YAl2 (Fd-3m), neutral Y vacancy, 24-atom cell, Al-rich by PET-OMat-S (machine-learned potential) => defect formation enthalpy ΔHf 0.81 eV
WS2 (P63/mmc), sheet, 3 layers by LDA => electron effective mass m* 0.55 mₑ
ordered W₀.₅Mo₀.₅O₃ (No. 6), two-dimensional structure, 1 layer by r²SCAN => direction-averaged hole mass mh (harmonic mean) 1.188 mₑ
BaCd₂Sb₂ (No. 164), (10-11) facet, 3.7 Å film by PBE => surface energy σ 0.32 J m-2
NbMoWS₆ (No. 1), two-dimensional structure, 2 layers by PBE+D3(BJ) => work function Φ 5.95 eV
MgGeTe3 (Pm) by PBEsol => volume 28.8 Å³ per atom
PtNiAl3 (P3m1), (11-20) surface, 4.1 Å film by PBE => work function Φ 4.71 eV
ZrPtS₂Se₂, Cl on the Se site (Cl_{Se}) (next to 1 Pt and 2 Zr) in a sheet, 8.33% Cl by PBEsol (remark: doubtful) => work function Φ 5.82 eV
Ga3AlSb2As2 (Pmm2) by r²SCAN => cell parameter a 4.188 angstrom, b 8.376 angstrom, c-axis length 11.78 angstrom
ordered GaTe₀.₅Se₀.₅ (No. 156), two-dimensional structure, 1 layer by PBE+D3(BJ) => E_form -0.34 eV/atom
oP10-chromium tetraboride, (010) facet, 8.2 Å film by r²SCAN => N(E) within ~0.2 eV of EF 0.292 states/eV per atom
ordered Ge₀.₃₇₅Si₀.₆₂₅ (No. 8), neutral vacancy on the Ge sublattice (V_{Ge}) (next to 1 Ge and 3 Si), 32-atom cell, Ge-rich by r²SCAN (remark: doubtful: it includes the strain energy of another functional's geometry) => defect formation enthalpy ΔHf 3.18 eV